Simulation summary

[HSE06] Zr4CO (space group Pnc2), neutral Zr interstitial, 24-atom cell, from the pure elements (remark: doubtful: it includes the strain energy of another functional's geometry): formation energy E_f = 5.33 eV
[PET-OMat-S (machine-learned potential)] In2SnTe (space group I-42d), neutral In-on-Sn antisite, 32-atom cell, from the pure elements: formation energy E_f = 0.52 eV
[r2SCAN] Sc4BiSb2 (space group I-42d), neutral H interstitial, 28-atom cell, from the pure elements: formation energy E_f = -0.24 eV
[HSE06] LiBaBi (space group P4/nmm), neutral vacancy on the Bi sublattice, 24-atom cell, from the pure elements (remark: doubtful: it includes the strain energy of another functional's geometry): formation energy E_f = 3.71 eV